1. monoclinic ordered NbMo0.5W0.5Se4 (#6): BEEF-vdW density of states within about 0.4 eV of the Fermi level 0.417 states/eV per atom
2. monoclinic AsP (#12), 2D slab, 1 ML: HSE06+D3(BJ) ionization energy 6.2 eV